DFT results

monoclinic Fe2ZnCuBa2F14 (C2/c) by r2SCAN+U -> NN Cu–F separation 1.91 Å, NN Fe–F separation 1.92 Å, NN Zn–F separation 2.07 Å, NN Ba–F separation 2.64 Å